r²SCAN+rVV10 on rev-vdW-DF2 geometries run on bare Cu(100) substrate, ordered monolayer of the thiol C12H10S (R-SH → RS* + ½ H2, R = biphenyl-4-yl) (remark: not checked against measurements; without the metal adatoms that real thiolates bind; a small difference, which magnifies errors) finished: differential reaction energy per molecule from 3.94 to 4.51 molecules/nm² (negative = favorable) = -2.6 eV, differential reaction energy per molecule from 4.51 to 5.26 molecules/nm² (negative = favorable) = -1.4 eV